Calculated properties

compound & symmetry & system & theory & remark & result \\
\hline
MgPd2 & Pnma & (100) surface, 10.9 Å film & GGA-PBEsol & - & electron work function 4.38 eV \\
barium bismuth oxide & P1̄ & Sn atom occupying a Bi lattice site (Sn_{Bi}) (site 2 of 2), substitution level 1/6 & TM & - & D(E) averaged from about 0.4 eV below to about 0.4 eV above EF 0.118 states/eV per atom \\
LaCo₂SiN & Cmcm & - & GGA-PBEsol & - & mean atomic volume 13.5 A^3/atom \\
niobium(II) sulfide & P3m1 & Ba atom occupying a Nb lattice site (Ba_{Nb}), substitution level 1/18 & TASK & - & D(E) averaged from about 0.4 eV below to about 0.4 eV above EF 0.576 states/eV per atom \\
ZrTi₅C₆ (010) & C2/m & film thickness 4.6 Å & DFT-LDA & doubtful: it includes the strain energy of another functional's geometry & surface energy per unit area 4.21 J/m^2 \\
La₆IrO₁₂ & R3̄ & neutral O-site vacancy (V_{O}) (next to 4 La), supercell of 38 atoms & HISS & - & computed HOMO-LUMO gap 2.662 eV; net μ_spin per cell 4 Bohr magnetons; largest atomic spin magnetic moment 1.171 Bohr magnetons \\
MgVO₃ (010) & Cmcm & film thickness 15.2 Å & DFT-LDA & doubtful: it includes the strain energy of another functional's geometry & surface energy per unit area 0.90 J/m^2 \\
Cu3SbTe4 & Pmn21 & - & DFT-LDA & doubtful: it includes the strain energy of another functional's geometry & formation energy per atom 0.01 eV/atom \\